We ran MACE-MPA-0 (machine-learned potential) on Ti4CuZn in P4/mmm and found that its wavenumber of the lowest-lying optical phonon at the Brillouin zone centre (negative if imaginary) is 101.2 cm^-1.

We ran PET-OMat-S (machine-learned potential) on diyttrium trisulfide in No. 12 (using the Sc2S3 cell parameters) and found that its wavenumber of the lowest-lying optical phonon at the Brillouin zone centre (negative if imaginary) is 98.78 cm^-1.

When VPt3 in No. 221 is calculated with DFT (r2SCAN), the wavenumber of the lowest-lying optical phonon at the Brillouin zone centre (negative if imaginary) is 115.0 cm^-1.

We ran PET-OMat-S (machine-learned potential) on MgPd2Ag in Fm-3m and found that its wavenumber of the lowest-lying optical phonon at the Brillouin zone centre (negative if imaginary) is 120.4 cm^-1.

When HfAlC2 in No. 123 (uniaxially strained by +2.4% along [001]) is calculated with DFT-PBEsol, the wavenumber of the lowest-lying optical phonon at the Brillouin zone centre (negative if imaginary) is 90.32 cm^-1.

When CuAu2AgIn in No. 156 is calculated with DFT-PBEsol, the wavenumber of the lowest-lying optical phonon at the Brillouin zone centre (negative if imaginary) is 48.70 cm^-1.

When LuGeBi in No. 63 is calculated with DFT (r2SCAN), the wavenumber of the lowest-lying optical phonon at the Brillouin zone centre (negative if imaginary) is 49.30 cm^-1.

When L12 tantalum trialuminide is calculated with HSE12, the wavenumber of the lowest-lying optical phonon at the Brillouin zone centre (negative if imaginary) is 200.0 cm^-1.

We ran hybrid DFT (HSE06) on La4Ag2O in I4/mmm and found that its wavenumber of the lowest-lying optical phonon at the Brillouin zone centre (negative if imaginary) is 59.31 cm^-1.

When Co2NiAl in P4/mmm (-3% uniaxial strain along [110]) is calculated with hybrid DFT (HSE06), the wavenumber of the lowest-lying optical phonon at the Brillouin zone centre (negative if imaginary) is 173.3 cm^-1.

When Rb2InBiI6 in R3 (at 1 GPa) is calculated with DFT (r2SCAN), the wavenumber of the lowest-lying optical phonon at the Brillouin zone centre (negative if imaginary) is 16.87 cm^-1.

When Hf2GaN in No. 166 is calculated with DFT-PBEsol, the wavenumber of the lowest-lying optical phonon at the Brillouin zone centre (negative if imaginary) is 103.6 cm^-1, the basal-plane ρe-ph at 300 K is 22.02 μΩ-cm, the phonon-limited electrical resistivity ρc at 300 K is 25.97 μΩ-cm, the electron-phonon mass enhancement parameter λ is 0.410 and the electronic MFP λe (T = 300 K) is 7.390 nm.

When CsKAuP in No. 40 is calculated with DFT (r2SCAN), the wavenumber of the lowest-lying optical phonon at the Brillouin zone centre (negative if imaginary) is 36.33 cm^-1, the relative permittivity εr (electronic contribution, averaged over directions) is 6.164 and the static refractive index n(0) averaged over directions is 2.483.

We ran DFT (r2SCAN) on Ba2AgAuSb2 in No. 7 (uniaxially strained by +1% along [100]) and found that its wavenumber of the lowest-lying optical phonon at the Brillouin zone centre (negative if imaginary) is 42.23 cm^-1.

We ran SevenNet-l3i5 (machine-learned potential) on Sn3Si2 in No. 44 and found that its wavenumber of the lowest-lying optical phonon at the Brillouin zone centre (negative if imaginary) is 34.43 cm^-1.

We ran PET-OMat-S (machine-learned potential) on rutile tin(IV) oxide (uniaxially strained by +1.6% along [110]) and found that its wavenumber of the lowest-lying optical phonon at the Brillouin zone centre (negative if imaginary) is -36.53 cm^-1.

When Sn4SSe3 in No. 166 (uniaxially strained by -3.6% along [1-100]) is calculated with PET-OMAD-S (machine-learned potential), the wavenumber of the lowest-lying optical phonon at the Brillouin zone centre (negative if imaginary) is 20.68 cm^-1.

When SnSSe in I212121 is calculated with DFT-PBEsol, the wavenumber of the lowest-lying optical phonon at the Brillouin zone centre (negative if imaginary) is 29.06 cm^-1.

When ZrCo2P2 in No. 164 (uniaxially strained by +3% along [11-20]) is calculated with MACE-MPA-0 (machine-learned potential), the wavenumber of the lowest-lying optical phonon at the Brillouin zone centre (negative if imaginary) is 138.2 cm^-1.

When Na2SrCdCl6 in Fm-3m is calculated with DFT (r2SCAN), the wavenumber of the lowest-lying optical phonon at the Brillouin zone centre (negative if imaginary) is -94.41 cm^-1, the relative permittivity εr (electronic contribution, averaged over directions) is 2.506, the static refractive index n(0) averaged over directions is 1.583 and the signed birefringence (nε − nω) is 0.000.

When W5Mo4 in No. 139 ((100) plane strained biaxially by -2%) is calculated with DFT (r2SCAN), the wavenumber of the lowest-lying optical phonon at the Brillouin zone centre (negative if imaginary) is 124.7 cm^-1.

When Ba4Hf3TiO12 in Amm2 is calculated with DFT-PBEsol, the wavenumber of the lowest-lying optical phonon at the Brillouin zone centre (negative if imaginary) is 56.96 cm^-1, the relative permittivity εr (electronic contribution, averaged over directions) is 4.928 and the static refractive index n(0) averaged over directions is 2.220.

We ran DFT (r2SCAN) on V2Co3 in No. 139 and found that its wavenumber of the lowest-lying optical phonon at the Brillouin zone centre (negative if imaginary) is 108.9 cm^-1.

We ran AM05 on SrN6 in Fddd and found that its wavenumber of the lowest-lying optical phonon at the Brillouin zone centre (negative if imaginary) is 54.58 cm^-1.

We ran PET-OMat-S+D3(BJ) (machine-learned potential) on 4H-gallium monoselenide (uniaxially strained by -2% along [1-100]) and found that its wavenumber of the lowest-lying optical phonon at the Brillouin zone centre (negative if imaginary) is 12.17 cm^-1.

When GaAl4N3As2 in No. 160 is calculated with MACE-MPA-0 (machine-learned potential), the wavenumber of the lowest-lying optical phonon at the Brillouin zone centre (negative if imaginary) is 30.29 cm^-1.

When copper(II) metavanadate in No. 2 (uniaxially strained by +0.5% along [001]) is calculated with DFT-PBEsol, the wavenumber of the lowest-lying optical phonon at the Brillouin zone centre (negative if imaginary) is 98.67 cm^-1.

We ran optB88-vdW on orthorhombic germanium(II) sulfide and found that its wavenumber of the lowest-lying optical phonon at the Brillouin zone centre (negative if imaginary) is 42.27 cm^-1.

We ran hybrid DFT (HSE06) on NbAu5 in No. 65 and found that its wavenumber of the lowest-lying optical phonon at the Brillouin zone centre (negative if imaginary) is 57.11 cm^-1.

When TiMoS2Se2 in No. 187 is calculated with rVV10, the wavenumber of the lowest-lying optical phonon at the Brillouin zone centre (negative if imaginary) is 26.51 cm^-1.

We ran DFT-PBEsol on Pd7In in No. 139 (uniaxially strained by +1% along [100]) and found that its wavenumber of the lowest-lying optical phonon at the Brillouin zone centre (negative if imaginary) is 97.99 cm^-1.

We ran PET-OMat-S (machine-learned potential) on V2Au in No. 12 (-2.4% [001] uniaxial strain, lateral dimensions fixed) and found that its wavenumber of the lowest-lying optical phonon at the Brillouin zone centre (negative if imaginary) is 96.73 cm^-1.